Simulation summary

compound, symmetry, case, theory, result
H2TaSbS6, "R3, No. 146", -, PBE+D3(BJ), DOS near EF (about ±0.2 eV) 0.245 states/eV per atom
hexagonal indium nitride, -, "uniaxial strain ∥ [0001]: -1.5%, transverse dimensions constant", DFT-PBEsol, softest optical mode frequency at q = 0 (negative if unstable) 83.57 1/cm